Computed values

When the (210) surface of TaWB2 (P21/m) is calculated with DFT-r2SCAN (remark: on (210), next to Ta), the r2SCAN E_act for surface dissociation of N2 (gas-phase initial state) is 0.64 eV.